Calculated properties

compound & space group & system & theory & result \\
\hline
RuCo3Ag & R3m & - & PBEsol+DMFT & largest lasting moment of a d shell in the paramagnet 1.052 μB; largest instantaneous moment of a d shell 1.691 μB; mass enhancement of the quasiparticles 2.394 \\
Ti4CoAu & No. 123 & - & PBEsol+DMFT & largest lasting moment of a d shell in the paramagnet 0.346 μB; largest instantaneous moment of a d shell 1.671 μB; mass enhancement of the quasiparticles 1.361 \\
VCu3 & No. 221 & - & PBEsol+DMFT & largest lasting moment of a d shell in the paramagnet 3.013 μB; largest instantaneous moment of a d shell 3.273 μB \\
LaIrPd & No. 74 & - & PBEsol+DMFT & largest lasting moment of a d shell in the paramagnet 0.019 μB; largest instantaneous moment of a d shell 0.783 μB; mass enhancement of the quasiparticles 1.011 \\
FeCo2Ni2 & No. 160 & +1.5% biaxial strain in the (0001) plane & PBEsol+DMFT & largest lasting moment of a d shell in the paramagnet 1.680 μB; largest instantaneous moment of a d shell 2.335 μB; mass enhancement of the quasiparticles 2.618 \\
Fe2Co2Pd3 & No. 160 & +1.6% biaxial strain in the (0001) plane & PBEsol+DMFT & largest lasting moment of a d shell in the paramagnet 2.626 μB; largest instantaneous moment of a d shell 2.839 μB \\
CrFCl2 & Immm & -1% biaxial strain in the (001) plane & PBEsol+DMFT & largest lasting moment of a d shell in the paramagnet 3.001 μB; largest instantaneous moment of a d shell 3.141 μB \\
C10H8Br2F2Sb2Ni & No. 2 & - & PBEsol+DMFT & largest lasting moment of a d shell in the paramagnet 0.874 μB; largest instantaneous moment of a d shell 1.222 μB; mass enhancement of the quasiparticles 2.492 \\
Fe2PtCo3Ir2 & No. 47 & on the lattice of Fe2PtPd3Ir2 & PBEsol+DMFT & largest lasting moment of a d shell in the paramagnet 2.540 μB; largest instantaneous moment of a d shell 2.809 μB \\
Gd2Rh3Al & No. 166 & - & PBEsol+DMFT & largest lasting moment of a d shell in the paramagnet 0.053 μB; largest instantaneous moment of a d shell 1.185 μB; mass enhancement of the quasiparticles 1.052 \\
La2PdCdSb2O2 & No. 115 & - & PBEsol+DMFT & largest lasting moment of a d shell in the paramagnet 0.017 μB; largest instantaneous moment of a d shell 0.641 μB; mass enhancement of the quasiparticles 1.012 \\
ordered CrTa0.5Nb0.5C2 & No. 65 & - & PBEsol+DMFT & largest lasting moment of a d shell in the paramagnet 1.853 μB; largest instantaneous moment of a d shell 2.505 μB \\
WMo2S2Te4 & P3m1 & +1% uniaxial strain along [11-20] & PBEsol+DMFT & largest lasting moment of a d shell in the paramagnet 0.000 μB; largest instantaneous moment of a d shell 1.767 μB; mass enhancement of the quasiparticles 1.045 \\
Ti3TaC2N2 & No. 166 & - & PBEsol+DMFT & largest lasting moment of a d shell in the paramagnet 0.100 μB; largest instantaneous moment of a d shell 1.483 μB; mass enhancement of the quasiparticles 1.122 \\
Hf3TiC2S2 & P3m1 & - & PBEsol+DMFT & largest lasting moment of a d shell in the paramagnet 0.071 μB; largest instantaneous moment of a d shell 1.556 μB; mass enhancement of the quasiparticles 1.068 \\
NbVI6 & No. 162 & -1.5% uniaxial strain along [11-20] & PBEsol+DMFT & largest lasting moment of a d shell in the paramagnet 2.856 μB; largest instantaneous moment of a d shell 3.052 μB \\